We ran mBEEF on triclinic Al1 Be2 Ga1 N6 Si2 (space group P1, No. 1) and found that its atomic volume is 9.1 Å3/atom. We ran SevenNet-0 (machine-learned potential) on orthorhombic Ca1 In2 O4 (space group Cmcm, No. 63) and found that its atomic volume is 13.1 Å3/atom. We ran DFT (PBEsol) on orthorhombic H1 N1 Sr1 (space group Cmcm, No. 63) and found that its atomic volume is 14.6 Å3/atom. We ran hybrid DFT (HSE06) on monoclinic Ga2 Li2 S1 Se3 (space group C2, No. 5) and found that its atomic volume is 22.5 Å3/atom.